Computed values

| Formula | Space group | Functional | per-atom electron population of the occupied O(2p) states | Occupied O 2p band center relative to the valence band maximum [eV] |
|---|---|---|---|---|
| MgAm2VO6 | C2/m | r2SCAN+U | 4.9 | -4.01 |